Simulation summary

AgCNO [P21/m, monoclinic], 2D sheet, layer count 2
functional: r2SCAN+D4
ionisation energy: 7.55 eV